Simulation summary

gas-phase dissociative electron attachment e⁻ + WO(OMe)2 → WO(OMe) + OCH3⁻ / PBE0-D3(BJ)//ωB97X-D3(BJ) (remark: not checked against measurements) / thermodynamic threshold (T = 0 K): 3.24 eV